First-principles data

## amorphous mixed oxide of indium, gallium and zinc in the atomic proportions 1:3:2, In atom (neighbours O at 2.10, 2.12, 2.14, 2.16, 2.20 and 2.48 Å; nearest metal Ga at 2.93 Å; 4.51 Å from the defect) at an O vacancy (charge +1; the missing O was bonded to 1 Ga and 3 Zn; nearest metals Zn at 1.4 Å, Ga at 1.6 Å, Ga at 3.2 Å, Zn at 3.2 Å and Ga at 3.6 Å)
HSE06 on r2SCAN geometries results
remark: a learned potential made the glass; this form is never the stable one in HSE06
s-channel spin population in the atom's projector augmented-wave sphere: 0.001 electrons
α minus β p-electron population in the atom's PAW sphere: 0.000 electrons
on-site d spin population (PAW sphere): 0.000 electrons

## sulfur at the (11-21)[1-100] symmetric tilt grain boundary in hcp ruthenium, substituting for Ru on the boundary plane, one solute atom per 0.84 nm²
DFT (r2SCAN) results
remark: this method missed its lab check
E<sub>seg</sub> vs. substitutional solute in bulk Ru (E<sub>seg</sub> < 0: segregation favored): -1.17 eV